First-principles data

Task: estimate the HSE06 result for FeScF₆ (R-3, #148) (in the unit cell of FeAuF₆).
Answer: net spin moment 0.6 μ_B/atom

Q: What does r2SCAN give for wurtzite InAs (P63mc) (-0.8% uniaxial strain along [0001])?
A: The a-axis lattice constant is 4.318 angstrom, the lattice constant c is 7.026 angstrom, the ρ is 5.554 g/cc, the mean nearest-neighbor separation is 2.641 angstrom, the shortest bond length from As to its first coordination sphere is 2.641 angstrom and the distance from arsenic to the furthest atom in its first coordination sphere is 2.642 angstrom.
Experimentally, unstrained InAs (F-43m) has a density of 5.5 g/cm³ (solid at its melting point). Experimentally, unstrained InAs (wurtzite, P63mc) has a = 4.274 Å.

Q: What does HSE06 give for Si₂MoVN₄ (P3m1, #156)?
A: The computed bandgap is 0.0 eV.

Q: What does r2SCAN give for BeCdO₂ (P-4m2, #115)?
A: The static dielectric constant is 12.